Computed values

Calculations on NaGaIn2Br6 (R-3) with GGA-PBEsol yield a conduction-band effective mass of 1.40 m_0.
With r2SCAN meta-GGA, we obtain for CaMgAgAlS4 (I-4) a conduction-band effective mass of 0.28 m_0.
With HSEsol, we obtain for Rb2HfCl2I4 (C2/m) (-1% uniaxial strain along [100]) a theoretical minimum vertical band gap of 3.301 eV, an E_strain of 0.253 meV per atom and a tension-positive uniaxial stress of -0.219 GPa.
Calculations on Li3CoO4 (Cmmm) with LAK (remark: not the ground state) yield a magnetization M of 0.2 μ_B/atom.